First-principles data

r2SCAN+rVV10 predicts that a surface N atom (bonded to 2 H and Al, and to Mg of the adsorbate; donating an H bond to N; level with the adsorbate-free surface's top heavy atom) beside the adsorbed product of the step N-H* + MgCp2 → N-Mg(C5H5)* + CpH on AlN(10-10) with 1 ML of NH2 on Al and 1 ML of H on N (1 ML = one per top-layer atom of that element) (coverage 1.08 per nm²) (remark: the product may have lower forms) has a shortest bond length N-H of 1.01 Å, a longest bond length N-H of 1.03 Å, a bond length N-Al of 1.86 Å, a bond length N-Mg (to the adsorbate) of 2.05 Å and a hydrogen-bond length from H to its acceptor (donated to N) of 2.06 Å.